Simulation summary

When Rb2BaCd2SeS3 in Cm is calculated with TPSSh (remark: doubtful: it includes the strain energy of another functional's geometry), the energy of mixing from Rb2BaCd2Se4 and Rb2BaCd2S4 in the C2/m structure is 5.602 meV/atom.